Calculated properties

B2H6 adsorbed on H-terminated Si(110), with one H on each top Si atom, molecular adsorbate, areal density 0.80 nm⁻² by r2SCAN+rVV10 → minimum non-bonding separation of adsorbate B from surface H 2.90 Å, largest-magnitude change in B-H bond length on adsorption (signed) 0.002 Å